{"formula": "an extra Mo atom in amorphous Ge2As3Se5", "case": "Fermi level at mid-gap", "xc": "HSE06 on r2SCAN geometries", "remark": "not checked against measurements; a learned potential made the glass; no lower charge was tried; the guest binds to a flaw of the glass in some cells", "equilibrium charge state [e]": 0.00}
{"formula": "α-cristobalite SiO2(101) slab bearing 4.9 single silanols (≡Si-OH) per square nanometer of surface", "case": "band of the Si-O stretch of OH bonded to Hf and Si (one mode per cell) at the reacting site after the step O-HfBr3* + H2O → O-HfBr2(OH)* + HBr (earlier: HfBr4 binds at O-H and loses Br as HBr), 1.6 nm² surface cell", "xc": "rev-vdW-DF2", "remark": "the product may have lower forms", "⟨d⟩ of the stretching bonds [Å]": 1.665}
{"formula": "O on C's site near the interface of SiO2 on the polar faces of 4H-SiC", "case": "3.6 Å into the 4H-SiC from interface 2, the C face, (000-1), of 4H-SiC against SiO2, at a site bonded to 4 Si", "xc": "r²SCAN", "remark": "one site in one model; the same calculation in HSE06 missed its lab check", "ε(+2/0) − E_VBM, 4H-SiC [eV]": 0.97}
{"formula": "single W adatom on S-covered Pt(111) (θ_S = 0.25 ML)", "xc": "transition-state theory on PBEsol", "remark": "not checked against measurements; it has partly or wholly broken a bond of the surface; the added element's arrangement is assumed; the prefactor is assumed, and may be tenfold off", "rate constant k_hop(25 °C) per path, easiest direction [s⁻¹]": 0.068, "rate constant k_hop(100 °C) per path, easiest direction [s⁻¹]": 54, "rate constant k_hop(250 °C) per path, easiest direction [s⁻¹]": 120000, "rate constant k_hop(400 °C) per path, easiest direction [s⁻¹]": 9.2e+06}
{"formula": "In-Ga-O in the amorphous phase (In:Ga at. ratio 1:2)", "case": "O atom (neighbours Ga at 1.90 Å (which has 4 O), Ga at 2.02 Å (5 O), In at 2.04 Å (4 O); 3.97 Å from the defect) at an O vacancy (charge +2; the missing O was bonded to 3 Ga; nearest metals Ga at 2.1 Å, Ga at 2.4 Å, Ga at 2.5 Å, In at 3.2 Å and Ga at 3.3 Å), convolved with a 1 eV broadening function, energies calibrated on the observed peak of ZnO", "xc": "r2SCAN with half a core hole", "remark": "such values missed their lab check; a learned potential made the glass", "O K-edge NEXAFS peak position (5th of 5) [eV]": 545.0}
{"formula": "amorphous phase of In-Ga-Zn-O with 10:1:1 cation stoichiometry", "case": "O atom (bonded to 2 In and 1 Ga; 2.24 Å from the defect) at an O vacancy (charge +2; the missing O was bonded to 3 In; nearest metals In at 1.8 Å, In at 2.4 Å, In at 2.5 Å, In at 3.2 Å and In at 3.3 Å)", "xc": "HSE06 on r2SCAN geometries", "remark": "such values missed their lab check; a learned potential made the glass", "electric quadrupole coupling constant C_Q of the O-17 nucleus [MHz]": 5.83}
{"formula": "Mo adatom on free-standing monolayer MoSi2N4", "xc": "HSE06", "remark": "such values missed their lab check", "(0/+1) donor level above the valence band [eV]": 1.12, "(0/+1) donor level below the conduction band [eV]": 1.17, "ε(+1/0) vs. vacuum [eV]": -4.68}
{"formula": "a free-standing (001) film of 6 cation layers cut from brookite (Pbca) TiO2", "case": "indexed on a 9.2 × 5.4 × 5.1 Å cell, with 1 × (O replaced by 2 Cl) on each face per 50 Å² cell", "xc": "one-shot HSE06 on r2SCAN+rVV10 orbitals and geometries", "remark": "not checked against measurements; one-shot gaps come out too wide in this compound; the k-mesh can miss a band edge", "χ (mean of both faces) [eV]": 4.92, "theoretical band gap Eg (counting any surface states) [eV]": 4.29}
{"formula": "the reaction SiFI3* → SiI3* + F* on Si-terminated Mo5Si3(110)", "xc": "rev-vdW-DF2", "remark": "not checked against measurements", "ΔE_rxn (species adsorbed separately) [eV]": -1.17}
{"formula": "GaN", "case": "(Ca_Ga + Fe_Ga) complex, lowest-energy configuration for each charge state", "xc": "HSEsol", "remark": "not checked against measurements", "lowest principal elastic dipole moment at charge 0 (positive sign: defect expands the lattice) [eV]": 9.1, "P2 (q = 0), elastic dipole tensor eigenvalue with P1 ≤ P2 ≤ P3 (positive for expansion) [eV]": 14.6, "maximum eigenvalue of the elastic dipole tensor Pij for q = 0 (positive = expansive) [eV]": 15.2}
{"formula": "wurtzite-type AlN containing Si at 6.25% of cation sites and charge-balancing cation vacancies at 2.08% of cation sites", "case": "(0001) layer under equibiaxial strain of -3%, one Al44Si3N48 special quasi-random cell, domain-wall-free polarity inversion through the h-BN-like layered structure", "xc": "LDA", "remark": "not checked against measurements", "ferroelectric switching barrier [meV per formula unit]": 618.0, "energy difference between the reversed and initial states at fixed dopant positions [meV per formula unit]": -0.2, "Ps = ΔP/2 along the c axis [μC cm⁻²]": 153.3}
{"formula": "gaseous Ni(C9H21Si2)2 (C9H21Si2 has SMILES C[Si](C)(C)C=C[CH-][Si](C)(C)C)", "case": "from the crystal with space group P-1", "xc": "rev-vdW-DF2", "magnitude of the molecular dipole [D]": 0.07, "lowest normal-mode frequency (harmonic) [1/cm]": 28, "d_avg(Ni–C) [Å]": 2.004}